Task: estimate the r2SCAN+rVV10//rev-vdW-DF2 result for SiF$_4$ on Si-terminated tetragonal WSi$_2$(112) (remark: the same calculation in rev-vdW-DF2 missed its lab check on binding energies).
Answer: ΔG of adsorption at 200 °C and a pressure of 10 Pa, harmonic adsorbate model 0.81 eV, ΔG of adsorption at 300 °C and a pressure of 10 Pa, harmonic adsorbate model 1.02 eV and ΔG of adsorption at 400 °C and a pressure of 10 Pa, harmonic adsorbate model 1.22 eV

Q: What does optB88-vdW//rev-vdW-DF2 give for adsorbed CH$_3$OH on N/Ti-terminated TiN(100) (remark: the same calculation in rev-vdW-DF2 missed its lab check on binding energies)?
A: The ΔG of adsorption at 200 °C and a pressure of 10 Pa, harmonic adsorbate model is 0.42 eV, the ΔG of adsorption at 300 °C and a pressure of 10 Pa, harmonic adsorbate model is 0.65 eV and the ΔG of adsorption at 400 °C and a pressure of 10 Pa, harmonic adsorbate model is 0.89 eV.

Task: estimate the r2SCAN+rVV10//rev-vdW-DF2 result for SiCl$_3$I adsorbed on Ru/Si-terminated CsCl-type RuSi(110) (remark: the same calculation in rev-vdW-DF2 missed its lab check on binding energies).
Answer: ΔG of adsorption at 200 °C and a pressure of 10 Pa, harmonic adsorbate model 0.44 eV, ΔG of adsorption at 300 °C and a pressure of 10 Pa, harmonic adsorbate model 0.69 eV and ΔG of adsorption at 400 °C and a pressure of 10 Pa, harmonic adsorbate model 0.94 eV

Task: estimate the optB88-vdW//rev-vdW-DF2 result for CH$_3$F adsorbed on Si-terminated MnP-type RhSi(011) (axes b < a < c) (remark: the same calculation in rev-vdW-DF2 missed its lab check on binding energies).
Answer: ΔG of adsorption at 200 °C and a pressure of 10 Pa, harmonic adsorbate model 0.68 eV, ΔG of adsorption at 300 °C and a pressure of 10 Pa, harmonic adsorbate model 0.87 eV and ΔG of adsorption at 400 °C and a pressure of 10 Pa, harmonic adsorbate model 1.07 eV

Q: What does r2SCAN+rVV10//rev-vdW-DF2 give for surface-bound Si$_2$Cl$_6$ on silicon-terminated Mo$_3$Si(110) (remark: the same calculation in rev-vdW-DF2 missed its lab check on binding energies)?
A: The ΔG of adsorption at 200 °C and a pressure of 10 Pa, harmonic adsorbate model is 0.63 eV, the ΔG of adsorption at 300 °C and a pressure of 10 Pa, harmonic adsorbate model is 0.89 eV and the ΔG of adsorption at 400 °C and a pressure of 10 Pa, harmonic adsorbate model is 1.15 eV.

Task: estimate the RPBE//rev-vdW-DF2 result for Hacac adsorbed on Si-terminated PtSi(011) (axes b < a < c) (Hacac: acetylacetone (enol)) (remark: the same calculation in rev-vdW-DF2 missed its lab check on binding energies).
Answer: ΔG of adsorption at 200 °C and a pressure of 10 Pa, harmonic adsorbate model 0.70 eV, ΔG of adsorption at 300 °C and a pressure of 10 Pa, harmonic adsorbate model 0.99 eV and ΔG of adsorption at 400 °C and a pressure of 10 Pa, harmonic adsorbate model 1.28 eV

Q: What does optB88-vdW//rev-vdW-DF2 give for SiHCl3 adsorbed on Cu(111) (remark: the same calculation in rev-vdW-DF2 missed its lab check on binding energies)?
A: The ΔG of adsorption at 200 °C and a pressure of 10 Pa, harmonic adsorbate model is 0.70 eV, the ΔG of adsorption at 300 °C and a pressure of 10 Pa, harmonic adsorbate model is 0.93 eV and the ΔG of adsorption at 400 °C and a pressure of 10 Pa, harmonic adsorbate model is 1.16 eV.

Q: What does rev-vdW-DF2 give for C$_6$H$_6$ on Si-terminated tetragonal MoSi$_2$(112) (remark: this method missed its lab check on binding energies)?
A: The ΔG of adsorption at 200 °C and a pressure of 10 Pa, harmonic adsorbate model is 0.42 eV, the ΔG of adsorption at 300 °C and a pressure of 10 Pa, harmonic adsorbate model is 0.68 eV and the ΔG of adsorption at 400 °C and a pressure of 10 Pa, harmonic adsorbate model is 0.94 eV.

Task: estimate the RPBE//rev-vdW-DF2 result for adsorbed H$_2$ on Ru(10$\bar{1}$5) (remark: the same calculation in rev-vdW-DF2 missed its lab check on binding energies).
Answer: ΔG of adsorption at 200 °C and a pressure of 10 Pa, harmonic adsorbate model 0.49 eV, ΔG of adsorption at 300 °C and a pressure of 10 Pa, harmonic adsorbate model 0.68 eV and ΔG of adsorption at 400 °C and a pressure of 10 Pa, harmonic adsorbate model 0.86 eV

Task: estimate the rev-vdW-DF2 result for CH2NH adsorbed on Si-terminated C49-TiSi2(021) (axes a < c < b) (remark: this method missed its lab check on binding energies; the surface itself rearranges).
Answer: ΔG of adsorption at 200 °C and a pressure of 10 Pa, harmonic adsorbate model -0.55 eV, ΔG of adsorption at 300 °C and a pressure of 10 Pa, harmonic adsorbate model -0.27 eV and ΔG of adsorption at 400 °C and a pressure of 10 Pa, harmonic adsorbate model 0.00 eV

Task: estimate the optB88-vdW//rev-vdW-DF2 result for MoCp(CO)2(NO) adsorbed on Mo(110) (remark: the same calculation in rev-vdW-DF2 missed its lab check on binding energies; some starts fell apart, so it may be short-lived).
Answer: ΔG of adsorption at 200 °C and a pressure of 10 Pa, harmonic adsorbate model -4.37 eV, ΔG of adsorption at 300 °C and a pressure of 10 Pa, harmonic adsorbate model -4.02 eV and ΔG of adsorption at 400 °C and a pressure of 10 Pa, harmonic adsorbate model -3.68 eV

Task: estimate the rev-vdW-DF2 result for cyclo[CH2CH2CH2CH2CHCH] adsorbed on Si-terminated TiSi(210) (axes b < c < a) (remark: this method missed its lab check on binding energies).
Answer: ΔG of adsorption at 200 °C and a pressure of 10 Pa, harmonic adsorbate model 0.39 eV, ΔG of adsorption at 300 °C and a pressure of 10 Pa, harmonic adsorbate model 0.64 eV and ΔG of adsorption at 400 °C and a pressure of 10 Pa, harmonic adsorbate model 0.88 eV

Task: estimate the r2SCAN+rVV10//rev-vdW-DF2 result for Al(CH3CH(CH2)CH3)2Cl adsorbed on Al-terminated γ-TiAl(110) (remark: the same calculation in rev-vdW-DF2 missed its lab check on binding energies; some starts fell apart, so it may be short-lived; the slab's lower magnetic state isn't used).
Answer: ΔG of adsorption at 200 °C and a pressure of 10 Pa, harmonic adsorbate model -0.20 eV, ΔG of adsorption at 300 °C and a pressure of 10 Pa, harmonic adsorbate model 0.10 eV and ΔG of adsorption at 400 °C and a pressure of 10 Pa, harmonic adsorbate model 0.40 eV

Task: estimate the optB88-vdW//rev-vdW-DF2 result for HF adsorbed on Ni-terminated δ-Ni2Si(100) (axes b < a < c) (remark: the same calculation in rev-vdW-DF2 missed its lab check on binding energies).
Answer: ΔG of adsorption at 200 °C and a pressure of 10 Pa, harmonic adsorbate model 0.67 eV, ΔG of adsorption at 300 °C and a pressure of 10 Pa, harmonic adsorbate model 0.87 eV and ΔG of adsorption at 400 °C and a pressure of 10 Pa, harmonic adsorbate model 1.06 eV

Task: estimate the r2SCAN+rVV10//rev-vdW-DF2 result for Ni(iPr-dad)2 adsorbed on Si-terminated NiSi2(111) (iPr-dad: 1,4-diisopropyl-1,4-diazabutadiene) (remark: the same calculation in rev-vdW-DF2 missed its lab check on binding energies).
Answer: ΔG of adsorption at 200 °C and a pressure of 10 Pa, harmonic adsorbate model 0.10 eV, ΔG of adsorption at 300 °C and a pressure of 10 Pa, harmonic adsorbate model 0.40 eV and ΔG of adsorption at 400 °C and a pressure of 10 Pa, harmonic adsorbate model 0.70 eV

Q: What does r2SCAN+rVV10//rev-vdW-DF2 give for O2 adsorbed on Si-terminated HfSi(210) (axes b < c < a) (remark: the same calculation in rev-vdW-DF2 missed its lab check on binding energies; some starts fell apart, so it may be short-lived)?
A: The ΔG of adsorption at 200 °C and a pressure of 10 Pa, harmonic adsorbate model is -1.58 eV, the ΔG of adsorption at 300 °C and a pressure of 10 Pa, harmonic adsorbate model is -1.34 eV and the ΔG of adsorption at 400 °C and a pressure of 10 Pa, harmonic adsorbate model is -1.10 eV.

Task: estimate the RPBE//rev-vdW-DF2 result for ZnF2 adsorbed on Rh(111) (remark: the same calculation in rev-vdW-DF2 missed its lab check on binding energies; some starts fell apart, so it may be short-lived).
Answer: ΔG of adsorption at 200 °C and a pressure of 10 Pa, harmonic adsorbate model 0.38 eV, ΔG of adsorption at 300 °C and a pressure of 10 Pa, harmonic adsorbate model 0.59 eV and ΔG of adsorption at 400 °C and a pressure of 10 Pa, harmonic adsorbate model 0.80 eV

Q: What does rev-vdW-DF2 give for surface-bound CO$_2$ on aluminum-terminated Al$_3$Ta(110) (remark: this method missed its lab check on binding energies)?
A: The ΔG of adsorption at 200 °C and a pressure of 10 Pa, harmonic adsorbate model is 0.20 eV, the ΔG of adsorption at 300 °C and a pressure of 10 Pa, harmonic adsorbate model is 0.45 eV and the ΔG of adsorption at 400 °C and a pressure of 10 Pa, harmonic adsorbate model is 0.69 eV.

Q: What does r2SCAN+rVV10//rev-vdW-DF2 give for adsorbed HN(CH$_3$)$_2$ on Ni(111) (remark: the same calculation in rev-vdW-DF2 missed its lab check on binding energies)?
A: The ΔG of adsorption at 200 °C and a pressure of 10 Pa, harmonic adsorbate model is -0.02 eV, the ΔG of adsorption at 300 °C and a pressure of 10 Pa, harmonic adsorbate model is 0.23 eV and the ΔG of adsorption at 400 °C and a pressure of 10 Pa, harmonic adsorbate model is 0.49 eV.

Task: estimate the RPBE//rev-vdW-DF2 result for AlHCl2 adsorbed on Al-terminated Al3Ti(110) (remark: the same calculation in rev-vdW-DF2 missed its lab check on binding energies).
Answer: ΔG of adsorption at 200 °C and a pressure of 10 Pa, harmonic adsorbate model 0.04 eV, ΔG of adsorption at 300 °C and a pressure of 10 Pa, harmonic adsorbate model 0.29 eV and ΔG of adsorption at 400 °C and a pressure of 10 Pa, harmonic adsorbate model 0.55 eV

Task: estimate the r2SCAN+rVV10//rev-vdW-DF2 result for Al(N(CH3)2)2(EtCp) adsorbed on Al-terminated RuAl(100) (remark: the same calculation in rev-vdW-DF2 missed its lab check on binding energies).
Answer: ΔG of adsorption at 200 °C and a pressure of 10 Pa, harmonic adsorbate model -1.54 eV, ΔG of adsorption at 300 °C and a pressure of 10 Pa, harmonic adsorbate model -1.17 eV and ΔG of adsorption at 400 °C and a pressure of 10 Pa, harmonic adsorbate model -0.81 eV

Q: What does optB88-vdW//rev-vdW-DF2 give for CH$_3$NC(CH$_3$)NCH$_2$/ScSi(010) (Sc/Si-terminated, axis convention c < a < b) (remark: the same calculation in rev-vdW-DF2 missed its lab check on binding energies; the program warned about an electronic state)?
A: The ΔG of adsorption at 200 °C and a pressure of 10 Pa, harmonic adsorbate model is -2.01 eV, the ΔG of adsorption at 300 °C and a pressure of 10 Pa, harmonic adsorbate model is -1.72 eV and the ΔG of adsorption at 400 °C and a pressure of 10 Pa, harmonic adsorbate model is -1.43 eV.

Q: What does RPBE//rev-vdW-DF2 give for adsorbed NH$_3$ on Ir(111) (remark: the same calculation in rev-vdW-DF2 missed its lab check on binding energies)?
A: The ΔG of adsorption at 200 °C and a pressure of 10 Pa, harmonic adsorbate model is 0.43 eV, the ΔG of adsorption at 300 °C and a pressure of 10 Pa, harmonic adsorbate model is 0.65 eV and the ΔG of adsorption at 400 °C and a pressure of 10 Pa, harmonic adsorbate model is 0.87 eV.

Task: estimate the optB88-vdW//rev-vdW-DF2 result for CHCCCH on the silicon-terminated IrSi(011) surface, Miller index referred to axes b < a < c (remark: the same calculation in rev-vdW-DF2 missed its lab check on binding energies).
Answer: ΔG of adsorption at 200 °C and a pressure of 10 Pa, harmonic adsorbate model -1.39 eV, ΔG of adsorption at 300 °C and a pressure of 10 Pa, harmonic adsorbate model -1.10 eV and ΔG of adsorption at 400 °C and a pressure of 10 Pa, harmonic adsorbate model -0.81 eV